| Crystal | Space group | System | Method | Remark | Mean Fermi velocity [10⁵ m/s] |
|---|---|---|---|---|---|
| MoCu | P21/m | lattice parameters set to MoAg values | r2SCAN | doubtful | 4.434 |
| Pd2AgSn | P4/mmm | - | vdW-DF3-opt2 | doubtful | 6.827 |